Calculated properties

r2SCAN run on tetragonal Zn2Ni4Ti3Hf3 (I4/mmm, no. 139), ordered, space group I4/mmm, 78% unlike pairs finished: computed bandgap = 0.00 eV
PET-OMat-S (machine-learned potential) run on tetragonal Sn4Mn3PdY2 (P-4m2, no. 115) finished: K_0 = 62 GPa